Simulation summary

CrPd8 [I4/mmm] was studied in r²SCAN, where its shear modulus equals 46 GPa and its Young's modulus equals 127 GPa.